{"formula": "Ti2MoZr6N3", "sg": "#12", "case": "uniaxial strain ∥ [010]: -1%", "xc": "r2SCAN meta-GGA", "longest distance from Mo to its first shell of neighbours [Å]": 2.066, "mean transverse strain [%]": 0.278}
{"formula": "MnPd2Cu", "sg": "Fm-3m", "xc": "DFT (PBEsol)", "net moment [μB/atom]": 1.12}
{"formula": "YRhC2", "sg": "#38", "case": "uniaxial strain ∥ [010]: +1%", "xc": "r2SCAN+D3(BJ)-ATM+SOC", "volume [Å³/atom]": 13.3}
{"formula": "W2Al2S3O5", "sg": "#1", "xc": "AM05", "energy of formation [eV/atom]": -1.50}